LDA predicts that C14 Ti2Ni3Si (compare: mixture) has a DFT-LDA atomic volume of 11.86 Å3/atom, a formation energy in the local density approximation of -0.684 eV atom⁻¹ and a LDA max. site moment of 0.00 μB.